First-principles data

At the r²SCAN+rVV10//rev-vdW-DF2 level, the reaction Mo(C6H6)* + O* → Mo* + cyclo[CH(O)CHCHCHCHCH]* on Mo(111) (remark: this method puts whole depositions too far uphill) shows an energy change of the surface reaction, each species adsorbed on its own of 1.61 eV.
According to DFT-r2SCAN, a niobium-for-indium substitution in bixbyite In2O3 (q = +2, 6-fold coordinated In site, host In–O bond lengths 2.13–2.23 Å) (remark: such values missed their lab check) has an initial-state chemical shift of the O 1s binding energy with respect to the defect-free host, averaged over 2 atoms located 1.9 Å from the center of the defect of 1.23 eV, an initial-state chemical shift of the O 1s binding energy with respect to the defect-free host, averaged over 2 atoms located 2.0 Å from the center of the defect of 1.30 eV, an initial-state chemical shift of the O 1s binding energy with respect to the defect-free host, averaged over 2 atoms located 2.2 Å from the center of the defect of 0.93 eV and an initial-state chemical shift of the O 1s binding energy with respect to the defect-free host, averaged over 2 atoms located 3.8 Å from the center of the defect of 0.75 eV.
At the ωB97M-V//PBE0-D3(BJ) level, the gas-phase reaction Zr(MeCp)Me3 → Zr(MeCp)Me2 + Me (remark: not checked against measurements) shows a reaction enthalpy for bond cleavage at 298 K of 305.1 kJ/mol, a ΔG (298 K, 1 bar) of 256 kJ/mol, a ΔG (500 K, 1 bar) of 223 kJ/mol and a ΔG (700 K, 1 bar) of 191 kJ/mol.
According to r²SCAN+rVV10//rev-vdW-DF2, the surface dissociation step TiH(NH2)F* + * → Ti(NH2)F* + H* on N/Ti-terminated TiN(100) (remark: the same calculation in rev-vdW-DF2 missed its lab check) has a forward barrier Ea,fwd, referenced to the adsorbed reactant of 1.15 eV.
According to transition-state theory on ωB97M-V//r²SCAN+rVV10, the reaction O-Hf(C5H5)(NMe2)2* + H2 → O-HfH(C5H5)(NMe2)* + HNMe2 (co-reactant's ligand exchange; following O-H* + HfCp(NMe2)3 → O-Hf(C5H5)(NMe2)2* + HNMe2; the grafted Hf is bonded to one O of the surface) on α-cristobalite SiO2(101) terminated by 4.9 non-geminal single silanol groups per nm² (1.63 nm² slab cell) (remark: r2SCAN+rVV10 missed its lab check on barriers; a lower path may exist) has a log10 of the reaction rate per free site in s⁻¹ from the gas at 1 Torr and 100 °C of -11.4, a log10 of the reaction rate per free site in s⁻¹ from the gas at 1 Torr and 200 °C of -8.1, a log10 of the reaction rate per free site in s⁻¹ from the gas at 1 Torr and 300 °C of -6.0 and a log10 of the reaction rate per free site in s⁻¹ from the gas at 1 Torr and 400 °C of -4.5.
According to r²SCAN+rVV10, one He atom in AlN in non-crystalline form (at rest in the lowest-energy site of one cell, centered 2.09 Å from the nearest atom of the pristine glass, shortest contact He–Al 2.13 Å) (remark: a learned potential made the glass) has a guest harm. vib. freq. (highest, glass fixed) of 540 cm⁻¹, a 2nd highest harmonic frequency of the guest (host atoms fixed) of 360 cm⁻¹ and a 3rd largest harmonic wavenumber of the guest species with the host immobilized of 210 cm⁻¹.
According to CCSD(T)//ωB97X-D3(BJ), the gas-phase dissociative electron attachment e⁻ + MoO2(OEt) → MoO(OEt)⁻ + O (remark: not checked against measurements; some of this molecule's thresholds have a large triples correction) has a thermochemical threshold Eth(0 K) of 5.42 eV.
At the DFT-r2SCAN level, an interstitial nitrogen atom in AlCu [C2/m, monoclinic] (unit cell angle β = 125°) (remark: not checked against measurements) shows an E_f − E_f,min for N sites, Cu-rich limit bounded by zero native defect formation energy of 0.01 eV, an E_f − E_f,min for N sites, Al-rich limit bounded by zero native defect formation energy of 0.46 eV and a relative formation energy of N (most stable site = 0) at chemical potentials midway between the two limits of 0.24 eV.